Compound; Symmetry; System; Functional; Remark; Electron affinity [eV]; expt.
SnSiO4; P-421m; (100) surface, 6.8 Å film; HSE06@PBE; -; 5.35; -
alpha-Ga2O3; R-3c; (0001) surface, 4.5 Å film; DFT-LDA; -; 4.12; Ga2O3 (C2/m): electron affinity 4 eV
rock salt SnTe(001) surface; -; 9.4-Å-thick slab; DFT-LDA; -; 4.22; SnTe (Fm-3m): electron affinity 4.2 eV (8e+20 carriers per cm³, from Al-Al2O3-SnTe junction, tunnelling)
BiPO4; Cmcm; (001) surface, 3.6 Å film; HSE06@PBE; -; 3.60; -
ZnS; R3m; (11-20) surface, 5.8 Å film; DFT (PBE); -; 3.57; ZnS (phase not stated): electron affinity 3.9 eV (300 K)
GaAlPSb; P3m1; (11-20) surface, 4.1 Å film; PBEsol+D3(BJ); -; 3.93; -
Sb2SeTe2; R3m; sheet, 2 layers; PBE0@PBE; doubtful; 3.70; -
wurtzite InSb(10-10) surface; P6_3mc, No. 186; 4.0-Å-thick slab; DFT (PBE); -; 3.73; InSb (phase not stated): electron affinity 4.59 eV (77 K)
TaLaO4(010) surface; P2/c, No. 13; 11.3-Å-thick slab; r2SCAN meta-GGA; -; 2.62; -
BiLiI4(110) surface; Imma, No. 74; 6.3-Å-thick slab; DFT (PBEsol); -; 4.02; -
Al3GaAs3Sb(010) surface; Cm, No. 8; 4.1-Å-thick slab; DFT-LDA; -; 3.98; -
SnGe4Si; Imm2; (100) surface, 8.2 Å film, hydrogen-capped; DFT (PBE); -; 3.69; -
In2PAs(11-20) surface; P3m1, No. 156; 8.4-Å-thick slab; DFT (PBEsol); -; 3.96; -
AlInN2; -; (010)-oriented film, around 12 Å in thickness, indices relative to the ordered structure's axes, outermost In exchanged for Y; DFT (PBE); -; 2.10; -
AlIn2NP2(11-20) surface; P3m1, No. 156; 3.8-Å-thick slab; PBEsol+D3(BJ); -; 3.56; -
wurtzite AlP(10-10) surface; -; 6.7-Å-thick slab; DFT (PBEsol); -; 4.06; -
SnSi5(010) surface; Imm2, No. 44; hydrogen-terminated film, 11.9 Å thick; DFT-LDA; -; 3.80; -
CrTiCl6; -; two-dimensional structure; DFT (PBEsol); -; 5.07; -
rhombohedral WS2; -; two-dimensional structure, 3 ML; r2SCAN+D3(BJ); doubtful; 3.96; -
SnSSe; P63mc; sheet, 4 layers; PBEsol+D3; doubtful; 5.76; -
SnSe2; -; neutral vacant Sn site in a sheet, with +0.5% equibiaxial in-plane strain applied to a 36-atom cell; PBE+D3(BJ); -; 5.20; -
Al5PAs3Sb; Cm; (010) surface, 8.1 Å film; HSE06@PBE; -; 3.89; -
Mo2AlKO8(10-10) surface; P-3m1, No. 164; 4.9-Å-thick slab; DFT (PBEsol); -; 5.87; -
β-Si3N4(0001) surface; -; 7.3-Å-thick slab; DFT (PBE); -; 3.87; Si3N4 (amorphous): electron affinity 2 eV
Si; Ia-3; (110) surface, 4.7 Å film, hydrogen-capped; DFT (PBE); -; 2.97; -
Janus PtSSe; P3m1; sheet, 1 layer; DFT-LDA; doubtful; 5.09; -
Ga2GeTe(11-20) surface; R3m, No. 160; 8.3-Å-thick slab; DFT-LDA; -; 4.34; -
alpha-LiBO2(010) surface; -; 6.6-Å-thick slab; HSE06@PBE; -; 0.89; -
ZnCdMg2O4(010) surface; Cm, No. 8; 5.1-Å-thick slab; DFT (PBE); -; 3.84; -
GeS; -; two-dimensional structure; DFT (PBEsol); -; 3.26; -
MoSTe; Cm, No. 8; two-dimensional structure, 3 ML; DFT-LDA; doubtful; 5.15; -
GeSb2SeTe3; R3m, No. 160; two-dimensional structure, 1 monolayer; DFT-LDA; doubtful; 4.41; -